{"formula": "Ni2MgY2", "sg": "P4/mbm", "xc": "r²SCAN", "solar absorptance of a flat surface [%]": 35, "localised surface plasmon Q factor (−ε1/ε2) for 250 nm light": 0.63, "optical reflectance for 250 nm light [%]": 46, "T_vis (daylight, 10 nm thick film) [%]": 27}
{"formula": "SnBi2Te4", "sg": "R-3m", "xc": "r²SCAN", "high-frequency dielectric constant": 29.45}